DFT results

We ran r2SCAN on AlPdRhMn (space group I-4m2) and found that its largest local spin moment inside an integration sphere is 3.97 μ_B.
When CoY₃Ca (space group Pm-3m) is calculated with r2SCAN, the largest local spin moment inside an integration sphere is 0.62 μ_B.
We ran r2SCAN on NpCeRb₂N₄ (space group P2/m) and found that its largest local spin moment inside an integration sphere is 1.10 μ_B.
When Ti₄MnNiZnMgO₁₂ (space group P1) is calculated with r2SCAN+U, the largest local spin moment inside an integration sphere is 4.11 μ_B.
We ran r2SCAN+U on CuCm2O4 (space group I4/mmm) and found that its largest local spin moment inside an integration sphere is 6.33 μ_B.
We ran r2SCAN on MnLaN₃ (space group C2/m) and found that its largest local spin moment inside an integration sphere is 2.63 μ_B.
When In₅HfSc₄ (space group P4/mmm) is calculated with r2SCAN, the largest local spin moment inside an integration sphere is 0.42 μ_B.
We ran r2SCAN on MnZrSi (space group Pnma) and found that its largest local spin moment inside an integration sphere is 3.23 μ_B and its energy of the most stable non-altermagnetic spin configuration with respect to the most stable altermagnetic one is -65 meV per magnetic atom.
When Zr3Mn2Ga (space group P4/mmm) is calculated with r2SCAN, the largest local spin moment inside an integration sphere is 3.67 μ_B.
When K2AcPuO6 (space group P21/c) is calculated with r2SCAN+U, the largest local spin moment inside an integration sphere is 1.28 μ_B and the energy of the most stable non-altermagnetic spin configuration with respect to the most stable altermagnetic one is -4.1 meV per magnetic atom.
When PaK₂Se₃ (space group C2/m) is calculated with r2SCAN+rVV10, the largest local spin moment inside an integration sphere is 0.99 μ_B.
When Pd₂FeLa₈ (space group C2/m) is calculated with r2SCAN, the largest local spin moment inside an integration sphere is 0.34 μ_B.
We ran r2SCAN on VPd5Al (space group P4/mmm) and found that its largest local spin moment inside an integration sphere is 1.66 μ_B.
We ran r2SCAN on In₃Fe₂Y₁₂ (space group I4/mmm) and found that its largest local spin moment inside an integration sphere is 2.42 μ_B.
When FeTiP (space group P-62m) is calculated with r2SCAN, the largest local spin moment inside an integration sphere is 1.93 μ_B.
We ran r2SCAN+rVV10 on Gd₂H₂IBr₃ (space group P3m1) and found that its largest local spin moment inside an integration sphere is 6.87 μ_B.
We ran r2SCAN on GaCrMo₂ (space group Ama2) and found that its largest local spin moment inside an integration sphere is 1.75 μ_B, its mean spin splitting ⟨ΔE_s⟩ of the filled bands (topmost 1 eV) is 0.131 eV, its mean spin-splitting energy over the first 1 eV of the unoccupied bands is 0.11 eV, its highest degree of spin polarisation of an electric current is 7 % and its energy of the most stable non-altermagnetic spin configuration with respect to the most stable altermagnetic one is 36 meV per magnetic atom.
We ran r2SCAN on ZnPdTi (space group I4mm) and found that its largest local spin moment inside an integration sphere is 0.52 μ_B.
We ran r2SCAN+U+rVV10 on HgTiI3 (space group P-6c2) and found that its largest local spin moment inside an integration sphere is 0.92 μ_B, its mean spin splitting ⟨ΔE_s⟩ of the filled bands (topmost 1 eV) is 0.020 eV, its mean spin-splitting energy over the first 1 eV of the unoccupied bands is 0.014 eV and its energy of the most stable non-altermagnetic spin configuration with respect to the most stable altermagnetic one is 0.0 meV per magnetic atom.
We ran r2SCAN+U on Cs2TlFeO4 (space group I-4) and found that its largest local spin moment inside an integration sphere is 3.73 μ_B.
We ran r2SCAN on ZrU₂Li₆N₆ (space group P-31m) and found that its largest local spin moment inside an integration sphere is 1.52 μ_B.
We ran r2SCAN on Rh₅FeTi₂ (space group Pbam) and found that its largest local spin moment inside an integration sphere is 3.32 μ_B and its energy of the most stable non-altermagnetic spin configuration with respect to the most stable altermagnetic one is -26 meV per magnetic atom.
When Tl2MgMnO6 (space group R3) is calculated with r2SCAN, the largest local spin moment inside an integration sphere is 2.49 μ_B.
We ran r2SCAN on K3Cu2O4 (space group Cmcm) and found that its largest local spin moment inside an integration sphere is 0.59 μ_B.
We ran r2SCAN+U+rVV10 on InTiVCl6 (space group C2/c) and found that its largest local spin moment inside an integration sphere is 2.47 μ_B.
When VSb(PO4)2 (space group P21/m) is calculated with r2SCAN+U, the largest local spin moment inside an integration sphere is 1.55 μ_B.
We ran r2SCAN on FeLuB₄ (space group Pbam) and found that its largest local spin moment inside an integration sphere is 1.42 μ_B, its mean spin splitting ⟨ΔE_s⟩ of the filled bands (topmost 1 eV) is 0.045 eV, its mean spin-splitting energy over the first 1 eV of the unoccupied bands is 0.038 eV and its energy of the most stable non-altermagnetic spin configuration with respect to the most stable altermagnetic one is 2.6 meV per magnetic atom.
When Ni₃As₂O₈ (space group P-1) is calculated with r2SCAN+U, the largest local spin moment inside an integration sphere is 1.71 μ_B.
We ran r2SCAN+U on Cr₂La₂BaO₇ (space group I4/mmm) and found that its largest local spin moment inside an integration sphere is 2.36 μ_B.
When MnCo2AlC (space group P4/mmm) is calculated with r2SCAN, the largest local spin moment inside an integration sphere is 2.24 μ_B.
When WTaO₅ (space group C2/c) is calculated with r2SCAN+U, the largest local spin moment inside an integration sphere is 0.41 μ_B and the energy of the most stable non-altermagnetic spin configuration with respect to the most stable altermagnetic one is -0.4 meV per magnetic atom.
When AgMg3(CO3)4 (space group C2) is calculated with r2SCAN, the largest local spin moment inside an integration sphere is 0.39 μ_B.